BEEF-vdW predicts that SiSb4Se7 (P-3m1) has a harmonic mean of the directional hole effective masses of 0.674 m_0, a GH of 12.39 GPa, an aggregate Young's modulus Y (VRH) of 30.07 GPa, a stiffness matrix element C11 of 73.13 GPa and a stiffness matrix element C12 of 17.84 GPa.